{"formula": "tetragonal intermetallic PtAuCuIn", "sg": "I-4m2", "case": "(100)-oriented surface, d_slab = 9.9 Å", "xc": "HSE06", "remark": "doubtful", "density of states within about 0.2 eV of the Fermi level [states/eV per atom]": 0.304}
{"formula": "rhombohedral intermetallic HfTa2Nb2", "sg": "R-3m", "case": "(10-10)-oriented surface, d_slab = 10.9 Å", "xc": "HSE06", "work function [eV]": 3.63}